Calculated properties

PtLaSb [P6_3/mmc] was studied in the relaxation of a second structure type (r2SCAN), where its theoretical change of the functional's gap to the half-Heusler form equals 0.30 eV and its change of volume to the half-Heusler form equals 4.2 %.
PtKRb [P6_3/mmc] was studied in the relaxation of a second structure type (r2SCAN), where its theoretical change of the functional's gap to the half-Heusler form equals 0.06 eV and its change of volume to the half-Heusler form equals 20.8 %.